{"compound": "GaIn₂AsSb₂(010) surface", "space_group": "Imm2", "system": "thickness t = 13.5 Å", "method": "DFT (r2SCAN)", "electron affinity [eV]": 4.46}
{"compound": "CdMn₂Si(110) surface", "space_group": "P4/mmm", "system": "thickness t = 5.8 Å", "method": "DFT (PBEsol)", "mean NN distance [Å]": 2.506, "vertical distance between the film's topmost and bottommost nuclei [Å]": 4.212, "minimum interatomic distance [Å]": 2.361}
{"compound": "SnCdLi(11-20) surface", "space_group": "P6₃/mmc", "system": "thickness t = 4.8 Å", "method": "DFT (PBEsol)", "surface energy σ [J m⁻²]": 0.56}
{"compound": "Ga₆P₃As₂Sb", "space_group": "P3m1", "system": "Fe_Ga center (next to 3 As and 1 P), 5.56% Fe-doped", "method": "DFT (PBE)", "cell length a [Å]": 4.008, "cell parameter along the c axis [Å]": 19.86, "mean dopant-site bond length (CN = 4) [Å]": 2.374, "volume change per atom [%]": -0.971}
{"compound": "diarsenic tritelluride", "system": "nanosheet", "method": "HSE03", "theoretical width of the largest electronic gap close to EF [eV]": 0.900, "theoretical E_gap (HOMO-LUMO) [eV]": 0.900}
{"compound": "Ga₂In₂SSe₃", "space_group": "P3m1", "system": "Ge_Ga center (next to 1 In and 3 Se), +1% biaxial strain in the (0001) plane (indexed on the ordered cell), 1 in 8", "method": "DFT (PBE)", "remark": "doubtful: the moment doesn't fit the electron count, so bands are partly filled on this k-mesh", "M_tot per cell [Bohr magnetons]": 0.523, "maximum atom-resolved spin moment [Bohr magnetons]": 0.061}
{"compound": "PbBrI", "space_group": "R3m", "system": "sheet, 2 layers", "method": "rev-vdW-DF2", "theoretical band gap Eg [eV]": 2.48}
{"compound": "body-centered tetragonal zinc monoxide", "system": "N_O center, 1-in-16 doping, with +3% equibiaxial strain parallel to (001)", "method": "DFT (PBEsol)", "remark": "doubtful", "M_tot per cell [Bohr magnetons]": 0.908}
{"compound": "BST 50/50", "space_group": "Pm", "method": "DFT (PBEsol)", "theoretical width of the largest electronic gap close to EF [eV]": 1.847, "theoretical E_gap (HOMO-LUMO) [eV]": 1.847, "experiment": "Ba0.5Sr0.5TiO3 (alloy, Pm-3m): optical gap 3.05 eV (film, spin-coated at 5500 rpm on Si, annealed at 850 C, Tauc plot from reflectance)"}
{"compound": "CaF2-type platinum dialuminide", "system": "V_Pt× center, 48-atom simulation cell, Pt-rich chemical potentials", "method": "LAK", "remark": "doubtful: it includes the strain energy of another functional's geometry", "defect formation energy [eV]": 4.14}
{"compound": "Al₆MoTi", "space_group": "C2/m", "method": "DFT (PBE)", "mean atomic volume [Å^3/atom]": 15.4}
{"compound": "RbCs₃Br₂I₂", "space_group": "R-3m", "method": "PET-MAD-S 1.6 (machine-learned potential)", "frequency of the lowest Γ-point optical mode (negative values denote imaginary frequencies) [cm-1]": 28.67}
{"compound": "D019 trititanium aluminide", "system": "Hᵢ× center, 24-atom simulation cell, Al-rich chemical potentials", "method": "rSCAN", "remark": "doubtful: it includes the strain energy of another functional's geometry", "defect formation energy [eV]": -0.79}
{"compound": "CdBrI", "space_group": "P3m1", "system": "nanosheet, 1L nanosheet", "method": "PBE+D3(BJ)", "remark": "doubtful", "electron affinity [eV]": 3.91}
{"compound": "scandium orthoniobate", "space_group": "C2/c", "method": "DFT (PBE)", "electron effective mass [m_e]": 1.50}
{"compound": "ZnBeO₂(110) surface", "space_group": "I-42d", "system": "thickness t = 6.0 Å", "method": "HSE06@PBE", "VBM depth below vacuum [eV]": 7.73}
{"compound": "E-phase NiTiSi(010) surface", "system": "thickness t = 5.4 Å", "method": "DFT (r2SCAN)", "work function Φ [eV]": 4.58}
{"compound": "CdHg3Te4", "space_group": "P-43m", "system": "neutral Hg vacancy, 32-atom cell, from the pure elements", "method": "DFT (r2SCAN)", "remark": "doubtful", "defect formation energy [eV]": 1.50}
{"compound": "VInC₂(11-20) surface", "space_group": "R3m", "system": "thickness t = 6.8 Å", "method": "DFT (LDA)", "VBM depth below vacuum [eV]": 4.35}
{"compound": "rhombohedral dibismuth triselenide", "space_group": "R-3m", "system": "nanosheet, 3-layer", "method": "r2SCAN+D3(BJ)", "electron affinity [eV]": 5.04}
{"compound": "Mo₂S₃Se", "space_group": "P2/m", "system": "nanosheet, 1L nanosheet", "method": "PBE+D3(BJ)", "harmonic mean of the directional hole effective masses [m_e]": 0.614}
{"compound": "cadmium metastannate", "space_group": "C2/m", "system": "V_Sn× center, 30-atom cell, μi = μi(pure element)", "method": "SevenNet-l3i5+D3(BJ) (machine-learned potential)", "defect formation energy [eV]": 10.04}
{"compound": "GaInAsSb(11-20) surface", "space_group": "R3m", "system": "thickness t = 8.8 Å", "method": "PW91", "VBM depth below vacuum [eV]": 4.78}
{"compound": "SnGe₃(100) surface", "space_group": "Pmn2₁", "system": "H-terminated 8.4 Å slab", "method": "DFT (LDA)", "theoretical band gap Eg [eV]": 1.10}